Simulation summary

Formula	Symmetry	System	Method	Remark	Result
CaIrO3-type MgGeO3	-	titanium on the magnesium site (Ti_{Mg}), 1/6 substitution	vdW-DF-C09	doubtful: the moment doesn't fit the electron count, so bands are partly filled on this k-mesh	cell spin magnetic moment 1.625 μB; maximum local spin moment 1.286 μB
Al5P4Sb	Imm2	-	GGA-PBEsol	-	harmonic mean of the directional hole effective masses 0.338 m0; Hill-averaged shear modulus GH 41.47 GPa; modulus of elasticity (Hill average) 105.7 GPa; highest Gamma-point phonon wavenumber of the calculated cell 436.9 cm⁻¹; Voigt-Reuss-Hill Poisson ratio ν_VRH 0.275; theoretical Vickers hardness (Hv, empirical model) 6.261 GPa
Fr3OI (10-10)	P63/mmc	7.0-Å-thick slab	TM	doubtful: it includes the strain energy of another functional's geometry	surface formation energy 0.12 J m⁻²
LaZnF5	C2/c	neutral F vacancy (site 1 of 3), 28-atom cell, from the pure elements	r²SCAN	-	formation enthalpy 6.16 eV
Au4SrBa (100)	Immm	9.5-Å-thick slab	GGA-PBEsol	-	calculated bandgap energy 0.00 eV
Zn4CdSe4Te (11-20)	R3m	8.2-Å-thick slab	r2SCAN+SOC	doubtful: it includes the strain energy of another functional's geometry	surface formation energy 0.27 J m⁻²
Sn3Ge2	Cm	-	r²SCAN	-	lattice parameter a 10.92 Å; b-axis lattice constant 5.491 Å; unit-cell edge length c 8.376 Å
Lu2PbCl2	R-3m	sheet, 2 layers	rVV10	-	N(E) within ~0.2 eV of EF 0.242 states/eV per atom
Ba4Te3Se	Im-3m	-	HSE	-	V/N 36.2 Å^3/atom
Al2Pt	-	(311)-oriented film, t ≈ 7 Å, outermost Al atoms replaced with Ni	HISS	-	work function 4.08 eV
ZrBa2GeO6	Fm-3m	neutral copper interstitial (Cu_{i}), supercell of 40 atoms	r²SCAN	-	maximum change in position of a host atom 0.387 Å
PtTeSe4	C2/m	-	rVV10	-	N(E) within ~0.4 eV of EF 0.390 states/eV per atom